Calculated properties

transition-state theory on r²SCAN+rVV10 predicts that dicarbonyl(cyclopentadienyl)cobalt adsorbed on a full inhibitor layer of aniline (bound by aniline → C6H6N* + ½ H2; 1.9 per nm²) on bare Ru(0001) (1.57 nm² cell) (remark: not checked against measurements; with estimated vibrations) has an Arrhenius activation energy E_a,des for desorption of the intact molecule, T = 250 °C of 3.30 eV, a log10 of the desorption prefactor of the molecularly adsorbed species in s⁻¹ at 250 °C of 18.6, a base-10 logarithm of the rate constant for desorption of the intact molecule in s⁻¹ at 150 °C of -20.7, a base-10 logarithm of the rate constant for desorption of the intact molecule in s⁻¹ at 250 °C of -13.2 and a base-10 logarithm of the rate constant for desorption of the intact molecule in s⁻¹ at 350 °C of -8.1. DFT (r2SCAN) gives a Zn atom (neighbours O at 1.92, 1.99, 2.02 and 2.04 Å; H at 1.74 Å; nearest metal Zn at 2.82 Å; 1.74 Å from the defect) at interstitial H (charge 0; as H on metal; nearest metals Zn at 1.7 Å, Zn at 1.8 Å, Zn at 1.9 Å, Zn at 2.8 Å and Zn at 3.5 Å) in Ga-Zn-O in the amorphous phase (Ga:Zn at. ratio 1:2) (remark: a learned potential made the glass; the structure isn't a minimum in HSE06; the isotropic part lacks core polarization; this form is never the stable one in HSE06) a ⁶⁷Zn Fermi contact coupling constant of -31.4 MHz, a ⁶⁷Zn hyperfine principal value (smallest in magnitude) of -23.2 MHz, a zinc-67 principal hyperfine parameter A of intermediate magnitude of -27.1 MHz and a largest-magnitude principal component of the zinc-67 hyperfine interaction of -44.0 MHz. HISS gives As(Si)–V(O) in alpha-quartz O₂Si [#154] (M_tot = 1 μ_B at q = 0, M_tot = 0 μ_B at q = -1) (remark: such values missed their lab check) an E_em^vert (e⁻ capture, initial q = 0) of 1.03 eV, a vertical defect-to-conduction-band transition energy, initial charge -1 of 4.49 eV, a vertical luminescence energy for valence-band hole capture, initial defect charge -1 of 4.49 eV and an E_abs for hole photoemission to the valence band from q = 0 (vertical) of 7.95 eV. RPBE at r²SCAN's lattice gives C on Si's site next to Zn on Si's site in diamond cubic Si [Fd-3m] (charge -1, Cs but nearly C3v symmetry, local vibrational mode: the 3rd highest of 3) a harmonic frequency calculated in the 64-atom host supercell with one k-point of 531 cm⁻¹. rev-vdW-DF2 predicts that an adsorbed iridium cluster of 5 atoms on single-layer WSe₂ (lowest-energy structure found, unreacted with the surface) (remark: the same calculation in r2SCAN+rVV10 missed its lab check) has a binding energy per atom relative to isolated adatoms (positive = bound) of 1.86 eV, a dissociation energy for loss of one atom as an isolated adatom of 3.21 eV, a formation energy per atom with respect to bulk metal of 3.01 eV and a per-atom atomization energy of the supported cluster, to free atoms and the bare surface of 4.70 eV. B2GP-PLYP-D3(BJ)//ωB97X-D3(BJ) gives gaseous C2HF3 (name: trifluoroethylene) (remark: the ion is at best metastable) an electron affinity (adiabatic) of -0.63 eV. ωB97M-V//PBE0-D3(BJ) gives the gas-phase reaction Te(nPr)2 → TeH(nPr) + propene (remark: not checked against measurements) a ΔH_298K for the reaction of 86.3 kJ/mol, a reaction Gibbs free energy at 298 K and 1 bar of 32 kJ/mol, a reaction Gibbs free energy at 500 K and 1 bar of -6 kJ/mol and a reaction Gibbs free energy at 700 K and 1 bar of -45 kJ/mol. hybrid DFT (HSE06) predicts that polar Pca2₁ ZrO₂ containing La on 12.5% of cation sites together with compensating O-site vacancies on 3.12% of O sites (zero external stress, random alloy modelled by one Zr₂₈La₄O₆₂ SQS) (remark: not checked against measurements; the polar phase is strongly distorted) has a cell length a of 5.281 Å, a b-axis lattice parameter of 5.134 Å and a lattice parameter c of 5.191 Å. harmonic transition-state theory on rev-vdW-DF2 gives the reaction SiHOCH(CH2N(CH3)2)(CH3)* → dmap* + SiH* on Ni/Si-terminated NiSi(010) (axes b < a < c) (dmap: 1-dimethylamino-2-propoxide) (remark: this method missed its lab check on barriers) a log10 of the forward rate constant in s⁻¹ at 200 °C of 12.1, a log10 of the forward rate constant in s⁻¹ at 300 °C of 12.2, a log10 of the forward rate constant in s⁻¹ at 400 °C of 12.2 and a log10 of the backward rate constant in site⁻¹ s⁻¹ at 300 °C and unit coverages of 8.0. DFT (r2SCAN) gives a Zn atom (bonded to 3 O and 1 H; to 4 O without the defect; 1.88 Å from the defect) at an O vacancy holding one H (charge +1; as H on metal; the missing O was bonded to 1 In, 1 Ga and 2 Zn; nearest metals Zn at 1.9 Å, Ga at 1.9 Å, In at 2.2 Å, Zn at 2.4 Å and In at 3.4 Å) in amorphous In-Ga-Zn-O (In:Ga:Zn = 1:1:2) (remark: not checked against measurements; a learned potential made the glass; without the cell's charged background, about 0.2 eV higher per unit of positive charge; with the core hole its sign may differ) an initial-state Zn 1s core-level binding energy shift relative to the Zn average in the defect-free film of 0.63 eV and a change in the atom's initial-state Zn 1s binding energy on introducing the defect of 0.65 eV. DFT (r2SCAN) gives the tetragonal (P42/nmc) phase of Hf₀.₅Zr₀.₅O₂ doped with La on 6.25% of cation sites, with 1.56% of the O sites vacant for charge compensation (epitaxial constraint: polar phase (001), biaxial strain -2%, orientation of lowest energy for this phase, 1 SQS, Hf₁₅Zr₁₅La₂O₆₃) (remark: not checked against measurements) a smallest pseudocubic lattice constant of 4.976 Å, a b_pc (a_pc ≤ b_pc ≤ c_pc) of 5.170 Å and a long-axis lattice parameter of the pseudocubic cell of 5.192 Å. hybrid DFT (HSE06) gives a Ga dangling bond (backed by three N) near the interface of Si3N4 on the polar faces of GaN (0.6 Å into the GaN from interface 1, the Ga face, (0001), of GaN against Si3N4, total charge +1, reaction: Ga-H + H on an anion → bare Ga + H2) (remark: one path at one site in one model; not checked against measurements) a forward activation energy of 1.37 eV, an energy of the transition state relative to the final state of 0.36 eV and a total-energy change from initial to final state of 1.00 eV. harmonic transition-state theory on optB88-vdW//rev-vdW-DF2 gives the fragmentation of surface-bound Mo(OH)Cl₄ into surface-bound MoCl₄ and OH on the (001) face of beta-Mo₂N terminated by molybdenum and nitrogen (remark: the same calculation in rev-vdW-DF2 missed its lab check on barriers) a log10 of the forward rate constant in s⁻¹ at 200 °C of 4.4, a log10 of the forward rate constant in s⁻¹ at 300 °C of 5.9, a log10 of the forward rate constant in s⁻¹ at 400 °C of 7.0 and a log10 of the backward rate constant in site⁻¹ s⁻¹ at 300 °C and unit coverages of 1.7. r²SCAN + T-matrix and Boltzmann transport gives Cl(C) in C [#227] (q = +2, S = 1/2, n_def = 1 × 10²⁰ cm⁻³, no scattering by free electrons or holes) (remark: this method missed its lab check on dopants that give free carriers; leaves out scattering by the defect's spin or reorientation) a phonon thermal conductivity at 200 K of 995 W/mK, a phonon thermal conductivity at 400 K of 445 W/mK and a phonon thermal conductivity at 600 K of 384 W/mK. HSE06 at r²SCAN's lattice predicts that N on O's site next to N on O's site in InGaZnO4 [P2/m] (Ga and Zn ordered in rows, charge +1, Ci but nearly C2h symmetry, local vibrational mode: the 3rd highest of 3 found about its light atoms) (remark: its lab check passed, but had no case like this; the defect has a further local mode, which wasn't calculated) has a harmonic wavenumber ν̃ of 751 cm⁻¹. rev-vdW-DF2 predicts that the reaction SiI2OC(CH3)(CHC(CH3)(O))* → SiIOC(CH3)(CHC(CH3)(O))* + I* on Si-terminated NiSi2(111) (remark: not checked against measurements) has a ΔE of reaction with adsorbates at infinite separation of -0.28 eV. r²SCAN+rVV10//rev-vdW-DF2 gives the dissociation of adsorbed CF₃C(O)O into adsorbed CF₂C(O)O and F on Ir(111) (remark: not checked against measurements) a ΔE of reaction with adsorbates at infinite separation of 0.33 eV. CCSD(T)//ωB97X-D3(BJ) gives the gas-phase dissociation ZnCl(NEtMe) → ZnCl + NEtMe (remark: not checked against measurements) a bond dissociation energy D_0 of 3.17 eV. B2GP-PLYP-D3(BJ)//ωB97X-D3(BJ) gives the gas-phase ion-pair formation e⁻ + SeH(NMe2) → SeH⁻ + NMe2⁺ + e⁻ (remark: not checked against measurements; a ground state's spin is unsure; the ion is taken intact, though it has a lower isomer) a 0 K thermochemical threshold energy of 8.75 eV. RPBE ΔSCF on r²SCAN+rVV10 geometries predicts that a C atom (bonded to 3 H and N; one of 8 alike) of intact adsorbed Zr(NMe2)4 on bare (111)-oriented rhodium surface (surface concentration Γ = 1.01 nm⁻²) (remark: not checked against measurements) has a C 1s XPS chemical shift vs. C bonded to 3 H and N in gas-phase Zr[N(CH3)2]4 (adsorbate-free surface work function added) of -0.45 eV. HSE06 + Boltzmann transport with a constant mean free path gives Ba3Hg10In [Immm] (r2SCAN structure, axes a < b < c) (remark: not checked against measurements) a transverse Lorentz-force magnetoresistance Δρ/ρ (mean over three axes, B × MFP = 100 T nm) of 6.1 %, a transverse Lorentz-force magnetoresistance Δρ/ρ (mean over three axes, B × MFP = 1000 T nm) of 130 %, an orbital Δρ/ρ (B ∥ I, three-axis average, Bℓ = 100 T nm) of 3.4 % and an orbital Δρ/ρ (B ∥ I, three-axis average, Bℓ = 1000 T nm) of 43 %. HISS gives V_O with added S near the a-SiO₂/a-InGaZnO₄ interface (1.2 Å deep in a-InGaZnO₄, measured from interface 2) (remark: one site in one model; includes a wider rearrangement of the stack; a lower structure may be missing; not checked against measurements) a passivation reaction energy (negative if exothermic) exchanging atoms with orthorhombic S8 (Fermi level at mid-gap of amorphous InGaZnO4) of -0.23 eV and a passivation reaction energy (negative if exothermic) from H₂S, releasing H₂, Fermi level at mid-gap of amorphous InGaZnO₄ of 0.26 eV. DFT (r2SCAN) gives the O-P pair (interstitial O and P on Cu's site) in Cu [Fm-3m] (108-site supercell, 1.64 Å apart, sharing no host neighbours, O beside 4 Cu) (remark: not checked against measurements) a binding energy E_b (positive values indicate an attractive interaction) of 0.465 eV. DLPNO-CCSD(T)/CBS//B3LYP-D4 plus ωB97M-V/SMD solvation with no outer waters and a literature proton hydration energy predicts that [Zr(OH)₃(H₂O)₃]⁺(aq) = [Zr(OH)₄(H₂O)₂](aq) + H⁺(aq) (remark: the same calculation in ωB97M-V/SMD missed its lab check; the method's mean absolute error on like measurements is 4.4 log units) has an acidity constant pK_a at 25 °C of 5.1. ωB97M-V//ωB97X-D3(BJ) gives the gas-phase dissociation SiMe⁺ → Si⁺ + CH3 (remark: not checked against measurements) a dissociation energy at 0 K of 4.14 eV. PBEsol on r²SCAN geometries predicts that substitutional La on the Ta site in amorphous Ta₂N (averaged over the different sites) (remark: not checked against measurements; a learned potential made the glass) has a substitutional energy with respect to bulk lanthanum and bulk tantalum of 1.55 eV. CCSD(T)//PBE0-D3(BJ) predicts that the gas-phase reaction AuCl(CO) → AuCl + CO has an enthalpy of bond dissociation at 298 K of 212.6 kJ/mol. harmonic transition-state theory on optB88-vdW//rev-vdW-DF2 predicts that the reaction CHNH2* → NH2* + CH* on Mo(110) (remark: the same calculation in rev-vdW-DF2 missed its lab check on barriers) has a log10 of the forward rate constant in s⁻¹ at 200 °C of 7.8, a log10 of the forward rate constant in s⁻¹ at 300 °C of 8.8, a log10 of the forward rate constant in s⁻¹ at 400 °C of 9.6 and a log10 of the backward rate constant in site⁻¹ s⁻¹ at 300 °C and unit coverages of -4.1. HSE06 on r²SCAN+rVV10 geometries predicts that lanthanum-doped zinc blende Al₀.₆₇Sc₀.₃₃N, 8.33 at.% on the cation sublattice (zero external stress, random alloy modelled by one Al₂₈Sc₁₆La₄N₄₈ SQS) (remark: not checked against measurements) has a total energy difference with respect to the wurtzite phase of 124.1 meV per formula unit. r²SCAN+rVV10 predicts that an unsupported 8-cation-layer Hf₀.₅Zr₀.₅O₂ (001) slab cleaved from the tetragonal P42/nmc phase (pristine surface, alternating planes of hafnium and zirconium, indexed using lattice parameters 3.6, 3.6 and 5.2 Å) (remark: not checked against measurements) has a CN_eff (cation layer 1 from the surface, two-face average) of 4.7, a CN_eff (cation layer 2 from the surface, two-face average) of 5.8, a CN_eff (cation layer 3 from the surface, two-face average) of 6.3 and a CN_eff (cation layer 4 from the surface, two-face average) of 6.5. B2GP-PLYP-D3(BJ)//ωB97X-D3(BJ) gives the gas-phase ion-pair formation e⁻ + SiCl2(OEt) → SiCl(OEt)⁺ + Cl⁻ + e⁻ (remark: not checked against measurements) a 0 K thermochemical threshold energy of 8.05 eV. HSE06 on r²SCAN geometries gives the 84 O atoms in amorphous In-Ga-Zn-O (In:Ga:Zn = 1:3:6) (quenched sample no. 2, free of defects) (remark: such values missed their lab check; a learned potential made the glass) a site-averaged absolute value of C_Q for ¹⁷O (all O sites) of 3.38 MHz, an average magnitude of C_Q(¹⁷O) for the 31 O atoms bonded to 3 metals of 4.72 MHz and an average magnitude of C_Q(¹⁷O) for the 52 O atoms bonded to 4 metals of 2.59 MHz.